DFT results

At the HSE06 on r²SCAN geometries level, an O atom (neighbours Ga at 1.87 Å (which has 4 O), Ga at 2.02 Å (5 O), In at 2.27 Å (6 O); 5.47 Å from the defect) at an O vacancy holding one H (charge 0; as H on metal; the missing O was bonded to 2 In, 1 Ga and 1 Zn; nearest metals Ga at 1.8 Å, Zn at 2.0 Å, In at 2.3 Å, In at 3.6 Å and In at 3.7 Å) in a-InGaZnO4 (cooling rate 270 K/ps) (remark: not checked against measurements; a learned potential made the glass; this form is never the stable one in HSE06) shows a ¹⁷O isotropic hfcc of -80.0 MHz, a smallest-magnitude principal value of the ¹⁷O hyperfine tensor of -70.0 MHz, an intermediate-magnitude principal component of the oxygen-17 hyperfine interaction of -70.0 MHz and a principal ¹⁷O hyperfine coupling constant of largest magnitude of -100 MHz.
According to LAK on r²SCAN geometries, an O atom (neighbours Zn at 1.98 Å (which has 4 O), Zn at 2.01 Å (2 O), In at 2.19 Å (6 O), In at 2.26 Å (5 O); 2.77 Å from the defect) at an O vacancy with one H 2.1 Å away (charge 0; as H on metal; the missing O was bonded to 1 In, 1 Ga and 2 Zn; the metals nearest to the vacant site are Zn at 1.6 Å, Zn at 1.9 Å, In at 2.2 Å, Ga at 3.0 Å and Ga at 3.5 Å) in a-InGaZnO (In:Ga:Zn = 1:1:2) (remark: not checked against measurements; a learned potential made the glass; it may ionize in a larger cell; this form is never the stable one in HSE06) has a ¹⁷O isotropic hfcc of -28.2 MHz, a smallest-magnitude principal value of the ¹⁷O hyperfine tensor of -21.3 MHz, an intermediate-magnitude principal component of the oxygen-17 hyperfine interaction of -21.6 MHz and a principal ¹⁷O hyperfine coupling constant of largest magnitude of -41.8 MHz.
According to r²SCAN, an O atom (neighbours Ga at 1.84 Å (which has 4 O), Ga at 1.88 Å (3 O), Ga at 1.92 Å (4 O); 3.19 Å from the defect) at an O vacancy holding one H (charge 0; as H on metal; the missing O was bonded to 1 Ga and 2 Zn; nearest metals Zn at 1.2 Å, Ga at 1.7 Å, Zn at 2.5 Å, Zn at 3.3 Å and Ga at 3.4 Å) in a-Ga-Zn-O (cation ratio Ga:Zn = 1:2) (remark: not checked against measurements; a learned potential made the glass; it may ionize in a larger cell; this form is never the stable one in HSE06) has a ¹⁷O isotropic hfcc of -35.6 MHz, a smallest-magnitude principal value of the ¹⁷O hyperfine tensor of -27.9 MHz, an intermediate-magnitude principal component of the oxygen-17 hyperfine interaction of -28.1 MHz and a principal ¹⁷O hyperfine coupling constant of largest magnitude of -50.9 MHz.
According to HSE06 on r²SCAN geometries, an O atom (neighbours Ga at 1.88 Å (which has 5 O), Ga at 1.91 Å (3 O), Ga at 1.99 Å (6 O); 3.51 Å from the defect) at an O vacancy holding one H (charge 0; as H on metal; the missing O was bonded to 3 Ga; nearest metals Ga at 2.0 Å, Ga at 2.0 Å, Ga at 2.1 Å, Ga at 3.2 Å and Ga at 3.4 Å) in a-Ga-Zn-O (cation ratio Ga:Zn = 5:1) (remark: not checked against measurements; a learned potential made the glass; it may ionize in a larger cell; this form is never the stable one in HSE06) has a ¹⁷O isotropic hfcc of -113 MHz, a smallest-magnitude principal value of the ¹⁷O hyperfine tensor of -104 MHz, an intermediate-magnitude principal component of the oxygen-17 hyperfine interaction of -105 MHz and a principal ¹⁷O hyperfine coupling constant of largest magnitude of -131 MHz.
According to HSE06 on r²SCAN geometries, an O atom (neighbours Zn at 1.88 Å (which has 3 O), Zn at 1.97 Å (4 O), In at 2.00 Å (4 O); 2.32 Å from the defect) at an O vacancy holding one H (charge 0; as H on metal; the missing O was bonded to 2 In and 1 Zn; nearest metals Zn at 1.9 Å, In at 1.9 Å, In at 2.9 Å, In at 2.9 Å and Ga at 3.2 Å) in a-InGaZnO (In:Ga:Zn = 4:2:3) (remark: not checked against measurements; a learned potential made the glass; this form is never the stable one in HSE06) has a ¹⁷O isotropic hfcc of -13.0 MHz, a smallest-magnitude principal value of the ¹⁷O hyperfine tensor of -3.5 MHz, an intermediate-magnitude principal component of the oxygen-17 hyperfine interaction of -4.1 MHz and a principal ¹⁷O hyperfine coupling constant of largest magnitude of -31.4 MHz.